Simulation summary

crystal & space group & system & theory & remark & result \\
\hline
AuCuMgY & - & (110) slab, thickness: approx. 7 Å & GGA-PBEsol & - & work function 3.37 eV \\
CdGe$_2$O$_7$Sn & Imma, #74 & substitutional Ag impurity at the Cd site (Ag$_{Cd}$), 1 out of 4 & HSE & doubtful: the cell's symmetry or starting geometry may have kept it from a lower structure & mean distance from the doped site to its 8 nearest neighbours 2.416 Å \\
AlAs$_2$Ga$_5$Sb$_4$ & Pmm2, #25 & neutral H in an interstitial position (H$_{i}$), 24-atom cell, μ$_i$ = μ$_i$(pure element) & PET-OMat-S (machine-learned potential) & - & formation energy 1.04 eV \\
Al$_2$Cu$_3$Ni & P3m1, #156 & substitutional Si impurity at the Al site (Si$_{Al}$) (site 3 of 4), doped with 6.25% silicon & LDA & - & density of states within about 0.4 eV of the Fermi level 0.505 states/eV per atom; net spin moment of the cell 0.002 μB; largest spin moment on one atom 0.001 μB \\